Cu3V2O9(O2) in C2/m, (100) face, outermost layer O, subsurface 2 O and O, from the bulk band edges / HSE06 / ionization energy 8.51 eV
Ag2SbBS4(100) in Pmn2_1, outermost layer half a layer of Ag, subsurface S, SbBS2, S, 2 Ag and S, from the bulk band edges / HSE06 / ionization energy 6.44 eV